With DFT-PBEsol, we obtain for Ba₂LaRuO₆ (space group No. 148) a formation energy of -2.47 eV per atom.
With DFT-PBEsol, we obtain for ScPO₄ (space group No. 82) (remark: doubtful: it includes the strain energy of another functional's geometry) a formation energy of -2.90 eV per atom.
With DFT-PBE, we obtain for CuSnO₂ (space group No. 129) (remark: doubtful: it includes the strain energy of another functional's geometry) a formation energy of -0.78 eV per atom.
Calculations on BaSnO2 (space group P21/c) with DFT-PBE yield a formation energy of -2.07 eV per atom.
With PET-OMAD-S+D3(BJ) (machine-learned potential), we obtain for an isolated sheet of Hf₂ZrS₃Se₃ (space group No. 8) (layer number N = 1) a formation energy of -1.35 eV per atom.
Calculations on NbV5Ga2 (space group P-4m2) with SevenNet-0 (machine-learned potential) yield a formation energy of -0.17 eV per atom.
Calculations on WGe₂ (space group No. 139) with optB86b-vdW yield a formation energy of 0.05 eV per atom.
Calculations on Ti₃MoSi₂C₆ (space group No. 5) with r2SCAN+D3(BJ) (remark: doubtful: it includes the strain energy of another functional's geometry) yield a formation energy of -0.06 eV per atom.
Calculations on an isolated sheet of ZrSnS₄ (space group No. 10) (layer number N = 1) with r2SCAN+rVV10 yield a formation energy of -1.11 eV per atom.
With MACE-MPA-0+D3(BJ) (machine-learned potential), we obtain for an isolated sheet of ordered AlTe₀.₅Se₀.₅ a formation energy of -0.42 eV per atom.
Calculations on Ta₆Ni₁₆Si₇ G phase with DFT-PBEsol yield a formation energy of -0.67 eV per atom.
Calculations on ZrTiV₂Si₈ (space group No. 21) with DFT-PBE yield a formation energy of -0.48 eV per atom.